Calculated properties

Formula, Case, Functional, Remark, Electron ionization (EI) cross-section peak energy [eV]
gaseous InCl2(StBu), name: (tert-butanethiolato)dichloroindium, binary-encounter-Bethe (BEB) theory on G0W0 levels//ωB97X-D3(BJ), not checked against measurements, 70
gaseous In(SiH3)3, name: tris(silyl)indium, binary-encounter-Bethe (BEB) theory on G0W0 levels//ωB97X-D3(BJ), not checked against measurements, 58
gaseous InCl2(OMe), name: dichloro(methoxo)indium, binary-encounter-Bethe (BEB) theory on G0W0 levels//ωB97X-D3(BJ), not checked against measurements, 77
gaseous SiF2(NH3), name: amminedifluorosilicon, binary-encounter-Bethe (BEB) theory on G0W0 levels//ωB97X-D3(BJ), not checked against measurements, 88
gaseous TeMe(NHtBu), name: (tert-butylamido)(methyl)tellurium, binary-encounter-Bethe (BEB) theory on Hartree-Fock orbitals with an ωB97M-V threshold, not checked against measurements, 69
gaseous InH(NH3), name: amminehydridoindium, binary-encounter-Bethe (BEB) theory on G0W0 levels//ωB97X-D3(BJ), not checked against measurements, 66
gaseous NCl2, name: nitrogen dichloride, binary-encounter-Bethe (BEB) theory on G0W0 levels//ωB97X-D3(BJ), not checked against measurements, 74
gaseous InClI2, name: chlorodiiodoindium, binary-encounter-Bethe (BEB) theory on G0W0 levels//ωB97X-D3(BJ), not checked against measurements, 60
gaseous GeH(OH)3, name: trihydroxygermane, binary-encounter-Bethe (BEB) theory on G0W0 levels//ωB97X-D3(BJ), not checked against measurements, 87
gaseous AlH(SMe), name: hydrido(methanethiolato)aluminium, binary-encounter-Bethe (BEB) theory on G0W0 levels//ωB97X-D3(BJ), not checked against measurements, 58
gaseous GeFI2, name: fluorodiiodogermyl radical, binary-encounter-Bethe (BEB) theory on G0W0 levels//ωB97X-D3(BJ), not checked against measurements, 60
gaseous B(OiPr)2, name: diisopropoxoboron, binary-encounter-Bethe (BEB) theory on G0W0 levels//ωB97X-D3(BJ), not checked against measurements, 78